Formula & Space group & Case & Functional & Longest distance from Sr to its first shell of neighbours [Å] & Change in volume [%] \\
\hline
orthorhombic Bi$_{4}$Cd$_{4}$Sr$_{3}$BaS$_{2}$ & Amm2, No. 38 & at 3 GPa & r2SCAN meta-GGA & 2.855 & -6.343 \\